Simulation summary

Compound; Symmetry; System; Theory; Result
Pb4SnTe5; Immm; -; r2SCAN; E_form -0.46 eV per atom
tetragonal La5CoSn; P4/mmm; neutral tin on the cobalt site (SnCo), 28-atom cell; HSE06; electronic DOS in a window of about ±0.4 eV centered on the Fermi energy 0.793 states/eV per atom